Simulation summary

Crystal & Symmetry & Theory & Cell volume per atom [Å³/atom] \\
\hline
Ra₂YSbO₆ & Fm3̄m & DFT-r2SCAN & 15.5 \\